DFT results

According to r²SCAN+rVV10, Bi2Sb2S3 in R-3m has a modulus of rigidity of 20.5 GPa, a Young's modulus of elasticity of 51.5 GPa, a Poisson ratio (ν) of 0.26, a calculated density of 6.48 g/cm^3, a bulk modulus B of 28.7 GPa and a Ranganathan–Ostoja-Starzewski anisotropy index of 3.1.